First-principles data

Compound, Theory, Remark, Result
CuCrO2 (1-102) (R-3m) on a MgH2 (100) (P4_2/mnm) substrate, r2SCAN+rVV10, -, work of separation 1.23 J/m²; shortest distance across 1.69 Å; interface dipole -0.0161 eV
Ag3Sn (100) (Pmmn) on a Ti2AlC (0001) (P6_3/mmc) substrate, r2SCAN+rVV10, -, work of separation 3.62 J/m²; shortest distance across 2.90 Å; contact potential -0.281 eV
Fd-3m LaRu2(111) on R-3m Sb2Te3(0001), r2SCAN+rVV10, this method failed a lab check: work of separation, work of separation 2.30 J/m²
GeSe (001) (Pnma) on a GdScO3 (100) (Pnma) substrate, r2SCAN+rVV10, -, work of separation 0.552 J/m²; shortest distance across 1.94 Å; interface dipole 0.891 eV
"Sr3As4 (110) (Fdd2) on an Ag2ZnSnS4 (110) (I-42m) substrate, coincidence cell 2", r2SCAN+rVV10, -, work of separation 0.962 J/m²; shortest distance across 2.52 Å; interface dipole -2.00 eV
C (0001) (P6_3/mmc) on a TiO2 (110) (P4_2/mnm) substrate, r2SCAN+rVV10, this method failed a lab check: work of separation, work of separation 0.327 J/m²
Ni(111) on Ga2O3(010) (β-gallia structure), r2SCAN+rVV10, this method failed a lab check: a work of adhesion's change between two substrates, work of separation 2.13 J/m²; work of adhesion (at most twice the metal's surface energy) 2.13 J/m²; contact angle 97.9 degrees
P63/mmc ScAl3C3(0001) on R-3m CuAlO2(11-20), r2SCAN+rVV10, -, work of separation 1.43 J/m²; shortest distance across 2.05 Å; interface dipole -0.534 eV
ZrTe2 (0001) (P-3m1) on a La2SiO5 (10-1) (P2_1/c) substrate, r2SCAN+rVV10, this method failed a lab check: work of separation, work of separation 0.328 J/m²
"P4/mmm MnAl(201) on Fm-3m Cu(111), fit 2", r2SCAN+rVV10, -, work of separation 2.75 J/m²; shortest distance across 2.33 Å; contact potential -0.745 eV
HoAs (100) (Fm-3m) on a CoSi2 (110) (Fm-3m) substrate, r2SCAN+rVV10, -, work of separation 1.75 J/m²; shortest distance across 2.48 Å; contact potential -1.02 eV
NaI (100) (Fm-3m) on a CdZnTe2 (001) (P-4m2) [zincblende (100)] substrate, r2SCAN+rVV10, -, work of separation 0.361 J/m²; shortest distance across 3.17 Å; interface dipole -0.854 eV